DFT results

Q: What does hybrid DFT (HSE06) give for an oxygen vacancy (V_O) in the vicinity of the β-Ga<sub>2</sub>O<sub>3</sub>(-201)/amorphous Al<sub>2</sub>O<sub>3</sub> interface (3.1 Å into the β-Ga2O3 from interface 2, at a site bonded to 3 Ga) (remark: one site in one model)?
A: The net spin moment (charge state +1) is 1 μB, the shortest distance across the vacancy, Ga-Ga (charge state +1) is 3.31 Å and the largest Hirshfeld spin of one atom, on Ga (charge state +1) is 0.44 μB.

Task: estimate the hybrid DFT (HSE06) result for oxygen vacancy near the a-Hf<sub>0.5</sub>Zr<sub>0.5</sub>O<sub>2</sub>/a-SiO<sub>2</sub> interface (5.6 Å into the amorphous Hf0.5Zr0.5O2 from interface 1, at a site bonded to 3 Zr) (remark: one site in one model).
Answer: net spin moment (charge state -2) 0.00 μB and shortest distance across the vacancy, Zr-Zr (charge state -2) 2.86 Å

Q: What does hybrid DFT (HSE06) give for Se-substitutional Ti in freestanding ML 2H-MoSe<sub>2</sub> (remark: such sites, shapes and spins missed their lab check)?
A: The net spin moment (charge +1) is 1 μB, the distance from the Ti atom to its nearest neighbour, Mo (charge +1) is 2.58 Å, the Bader charge of the Ti atom (charge +1) is 1.18 e, the net spin moment (charge 0) is 0.0 μB, the distance from the Ti atom to its nearest neighbour, Mo (charge 0) is 2.58 Å and the Bader charge of the Ti atom (charge 0) is 1.15 e.

Q: What does hybrid DFT (HSE06) give for a carbon dangling bond back-bonded to three silicon atoms near the interface of SiO<sub>2</sub> on the polar basal faces of 4H-SiC (model #3) (0.9 Å into the 4H-SiC from interface 2, the C face, (000-1), of 4H-SiC against SiO2) (remark: one site in one model)?
A: The net spin moment (charge state 0) is 1 μB, the length of the C atom's shortest bond, to Si (charge state 0) is 1.846 Å, the intrinsic atomic orbital (IAO) charge of the C atom (charge state 0) is -0.82 e and the largest Hirshfeld spin of one atom, on C (charge state 0) is 0.61 μB.

Q: What does hybrid DFT (HSE06) give for N on Te's site beside a vacancy of Te in the same plane in free-standing monolayer 2H-MoTe2 (remark: such sites, shapes and spins missed their lab check)?
A: The net spin moment (charge +1) is 2 μB, the distance from the N atom to its nearest neighbour, Mo (charge +1) is 1.85 Å, the Bader charge of the N atom (charge +1) is -1.21 e, the net spin moment (charge 0) is 1 μB, the distance from the N atom to its nearest neighbour, Mo (charge 0) is 1.89 Å and the Bader charge of the N atom (charge 0) is -1.22 e.

Task: estimate the RPBE-D3(0) on r2SCAN+rVV10 geometries result for an isolated Br atom on suspended pristine monolayer h-BN (at the transition state for passing through) (remark: bonds of the sheet break open).
Answer: net spin moment 1 μB

Q: What does hybrid DFT (HSE06) give for an O vacancy near the interface of amorphous SiO2 on amorphous InGaZnO4 (model 2) (5.7 Å into the amorphous SiO2 from interface 1, at a site bonded to 2 Si) (remark: one site in one model)?
A: The net spin moment (charge state 0) is 0.00 μB and the shortest distance across the vacancy, Si-Si (charge state 0) is 2.37 Å.

Q: What does hybrid DFT (HSE06) give for oxygen vacancy near the a-Al<sub>2</sub>O<sub>3</sub>/a-InGaZnO<sub>4</sub> interface (1.2 Å into the amorphous Al2O3 from interface 1, at a site bonded to 2 Al + 1 Ga) (remark: one site in one model)?
A: The net spin moment (charge state 0) is 0.00 μB and the shortest distance across the vacancy, Al-Ga (charge state 0) is 2.45 Å.

Q: What does hybrid DFT (HSE06) give for isolated potassium adatom on an unsupported 2H-MoS<sub>2</sub> monolayer (remark: a carrier spreads over the cell; such sites, shapes and spins missed their lab check)?
A: The net spin moment (charge 0) is 1 μB, the distance from the K atom to its nearest neighbour, S (charge 0) is 3.13 Å, the height of the K atom above the sheet's outer atomic plane (charge 0) is 2.51 Å and the Bader charge of the K atom (charge 0) is 0.91 e.

Task: estimate the hybrid DFT (HSE06) result for a regular Si-Si bond with added 2 H near the interface of SiO2 on Si(001) (model 2) (1.9 Å into the Si from interface 1) (remark: one site in one model).
Answer: net spin moment (charge state +1) 1 μB and largest Hirshfeld spin of one atom, on Si (charge state +1) 0.45 μB

Q: What does hybrid DFT (HSE06) give for the H interstitial at SiO<sub>2</sub>/polar GaN interfaces (5.0 Å into the GaN from interface 1, the Ga face, (0001), of GaN against SiO2, bonded to 1 N at charge +1, bonded to 3 Ga at charge -1) (remark: one site in one model)?
A: The net spin moment (charge state +1) is 0.00 μB, the length of the H atom's shortest bond, to N (charge state +1) is 1.009 Å and the intrinsic atomic orbital (IAO) charge of the H atom (charge state +1) is 0.25 e.

Q: What does hybrid DFT (HSE06) give for N substituting for W in free-standing monolayer WSi<sub>2</sub>N<sub>4</sub> (remark: such sites, shapes and spins missed their lab check)?
A: The net spin moment (charge +1) is 0.0 μB, the net spin moment (charge 0) is 1 μB, the net spin moment (charge -1) is 0.0 μB and the net spin moment (charge -2) is 1 μB.